interstitial F in a TiN(001)/a-HfO₂/TiN(001) stack with an excess of 5.2 O per nm², 2.3 Å into the electrode, measured from interface 1, 8.6×10¹³/cm² | HSE06 (remark: one site in one model; the defect moves or rebonds away from this site; only metastable here; includes a wider rearrangement of the stack; not checked against measurements) | defect formation energy for electrons exchanged with the electrode Fermi level, with respect to F₂ molecules 1.36 eV
SiO₂ (amorphous, low density), one HCl molecule, most stable location in one simulation box, center-to-nearest-atom distance in undisturbed glass: 3.29 Å, shortest contact: H···O 2.01 Å | r²SCAN+rVV10 (remark: not checked against measurements; the glass is a bond-switching model) | solution energy (relative to the free gas, negative if bound) -0.40 eV | zero-point energy (ZPE) contribution to the energy of solution 0.04 eV
ferroelectric lithium tantalate (#161), point defect Nᵢ | r2SCAN | Bader charge of the N atom in charge state +3 0.51 e | Bader charge of the N atom in charge state +2 0.22 e | Bader charge of the N atom in charge state 0 -0.53 e | Bader charge of the N atom in charge state -1 -0.86 e | Bader charge of the N atom in charge state -3 -1.64 e
gaseous ZrO, name: zirconium monoxide | r²SCAN-D4//ωB97X-D3(BJ) (remark: not checked against measurements; a ground state's spin is unsure) | EA_v 1.02 eV | EA_adiab 1.08 eV
gaseous Sb(CF3)2, name: bis(trifluoromethyl)antimony | ωB97M-V//ωB97X-D3(BJ) | contribution of antimony 5p atomic orbitals to the molecular orbital that loses an electron on vertical ionization 92 % | rms radius of the orbital vacated by ionization without geometry relaxation 1.6 Å
interstitial H near the a-SiO₂/a-InGaZnO₄ interface, depth of 1.0 Å in amorphous InGaZnO₄ from interface 1, 1 O neighbor(s) in charge state +1, 2 Ga neighbor(s) in charge state -1 | HSE06 (remark: one site in one model; a metastable level; the glass itself may hold the carrier; this method missed its lab check) | ε(0/-1) − E_VBM, a-InGaZnO₄ 1.68 eV | thermodynamic transition level (0/-1), energy below the conduction band minimum of amorphous InGaZnO₄ 0.95 eV | ε(0/-1) − E_VBM, a-SiO₂ 2.05 eV | thermodynamic transition level (0/-1), energy below the conduction band minimum of amorphous SiO₂ 5.42 eV
ordered GeSe₀.₇₅S₀.₂₅ (#2), point defect La_Ge, an ordered alloy, on the 2i site with 1 S + 2 Se neighbours at a mean 2.53 Å, in the growth that favours it most, with chemical potentials relative to the elements of -5.67 eV for La and 0 eV for Ge | r²SCAN+rVV10 with HSE06 band edges (remark: not converged with the cell's size; not checked against measurements) | formation energy at the VBM for charge state +1 0.57 eV | formation energy with the Fermi level at midgap 1.29 eV
gallium arsenide (GaAs), point defect B_As, -2 charge state, excluding phonon scattering by free carriers | PBEsol (partly with r²SCAN force constants) + T-matrix and Boltzmann transport (remark: the same calculation in r2SCAN missed its lab check on dopants that give free carriers; the defect's scattering is probably a little low) | κ_lat(300 K) at a defect concentration of 1×10¹⁷ cm⁻³ 35.9 W/m-K | lattice thermal conductivity (LTC) with 1 × 10^18 defects/cm^3 at T = 300 K 35.8 W/m-K | κ_L at 300 K with 1 × 10¹⁹ defects/cm³ 34.5 W/m-K | 300 K lattice thermal conductivity at a defect density of 1E20 cm-3 27.6 W/m-K | phononic thermal conductivity at 300 K with 1 × 10²¹ defects per cubic centimetre 14.3 W/m-K
reaction Cu(CH3N(CH3)CH2C(CH3)O)(dmap)* → Cu(dmap)* + CH3N(CH3)CH2C(CH3)O* on Cu(111), dmap: 1-dimethylamino-2-propoxide | r²SCAN+rVV10//rev-vdW-DF2 (remark: this method puts whole depositions too far uphill) | ΔE_rxn (species adsorbed separately) 0.00 eV
RhAl(110)/Cl/RhAl(110) sandwich (CsCl-type RhAl, 8 Cl atoms per nm²), stacking from bottom to top, close-packed rows parallel | r²SCAN + Landauer transport (remark: this method missed its lab check on sharp joins of pure metals; an idealized interface) | specific resistance 15.9 fΩ m² | mean electron reflection probability 86.8 % | Landauer conductance per unit cross-sectional area 0.05449 ×10¹⁵ S/m²
the reaction SiHBr2* → SiBr2* + H* on Si-terminated TaSi2(10-12) | harmonic transition-state theory on optB88-vdW//rev-vdW-DF2 (remark: the same calculation in rev-vdW-DF2 missed its lab check on barriers) | log10(k_1/s⁻¹), forward step, T = 200 °C 11.7 | log10(k_1/s⁻¹), forward step, T = 300 °C 11.9 | log10(k_1/s⁻¹), forward step, T = 400 °C 12.2 | lg(k_rev/s⁻¹) at 300 °C, site-normalised, unit coverages 10.6
solid Mo(C16H20)H2 (C16H20 has SMILES CC(C)(c1ccc[cH-]1)C(C)(C)c1ccc[cH-]1), molecular crystal, SG C2/c, 4 f.u./primitive cell | rev-vdW-DF2 | average Mo-C bond distance 2.286 Å | shortest intermolecular C···H distance 2.80 Å | closest intermolecular H···H contact 2.26 Å | closest intermolecular C···C contact 3.45 Å | shortest intermolecular Mo···C distance 4.30 Å
clean Si-terminated Ge(001)-(2×1), reaction SiH2Cl2(g) → SiH2Cl* + Cl* (dissociative adsorption; the two halves go to the two atoms of one dimer) at whichever two nearby dimer atoms give the lowest path (bare Si and bare Si), slab model with a 2.56 nm² lateral cell | rev-vdW-DF2//r²SCAN+rVV10 (remark: not checked against measurements) | adsorption energy before reaction (negative if bound) -0.36 eV | ΔE_rxn from the separated reactants to the product -2.07 eV | reaction energy ΔE, separated reactants → product, at the most favorable site found -2.13 eV
polar Pca2₁ orthorhombic ZrO₂, film orientation (111), biaxial strain 0%, switching mode uniform, path via Pbcm with O through the cation planes | r²SCAN+rVV10 (remark: not checked against measurements) | polarization switching barrier 133.0 meV per formula unit | P_sp (half the switching charge along c) 66.4 μC cm⁻² | projection of the spontaneous electric polarisation onto the film normal 38.7 μC cm⁻²
non-crystalline Al₂O₃ with 7.2 surface OH groups per square nanometer, tricarbonyl(trimethylenemethane)ruthenium adsorbed on a full inhibitor layer of aniline (bound by aniline + OH* → C6H6N* + H2O; 4.5 per nm²), less one molecule per cell,, 1.11 nm² of surface per supercell | ωB97M-V//r²SCAN+rVV10 (remark: not checked against measurements; one patch of a glass that a learned potential made; the slab has a lower form) | molecular adsorption energy, E(surface + molecule) − E(surface) − E(molecule) -0.56 eV
clean Mo(110) surface, reaction tBuCOOH → C5H9O* + O* + H* (in which further bonds part too; tBuCOOH = pivalic acid), A = 1.12 nm², P = 10 Pa | transition-state theory on r²SCAN+rVV10 (remark: this method missed its lab check on sticking probabilities) | Arrhenius E_a of the reaction from the adsorbed state at 250 °C 0.35 eV | log10(A / s⁻¹) for the reaction from the adsorbed state at 250 °C 13.0 | log10 of the first-order rate constant for reaction of the adsorbed species, in s⁻¹, at 250 °C 9.7 | log10 of the reactive sticking probability at 250 °C 0.0